We ran r2SCAN on a freestanding (0001) thin film (t = 1.3 nm) of TaN (P-6m2, no. 187) (9-atomic-layer slab, Ta termination on both surfaces, ordered F overlayer adsorbed on the upper one at a coverage of 6.7 atoms/nm²) (remark: not checked against measurements; for the clean film: magnetic here, unlike the bulk, perhaps spuriously; for the clean film: not relaxed again in its lowest spin state) and found that its energy of adsorption per fluorine atom from 1/2 F2, negative when bound, neglecting zero-point vibrations is -5.21 eV.